Computed values

Ba2Sm2Fe4O11 [P4/mmm]; DFT (r2SCAN) (remark: 4f moments left out); total magnetic moment per atom 0.00 μB/atom
CrNi2Ir [Imma]; DFT (r2SCAN); total magnetic moment per atom 0.35 μB/atom
NiMo2O6 [Pbcn]; r2SCAN+U; density 5.86 g/cc; energy relative to the most stable decomposition products 28 meV atom⁻¹
Sc3ZrO [Cm]; DFT (r2SCAN); V/N 19.2 Å³/atom
NaAgMoO4 [Imma]; hybrid DFT (HSE06); enthalpy of formation -1.62 eV/atom
Ba3CaGeN4 [P213]; DFT (r2SCAN); V/N 22.4 Å³/atom
Zr2Co2In [P4/mbm]; DFT (r2SCAN); V/N 17.4 Å³/atom
RhTaMoO7 [C2221], no spin; r2SCAN+rVV10; density 7.27 g/cc; cohesive energy of the solid 6.17 eV/atom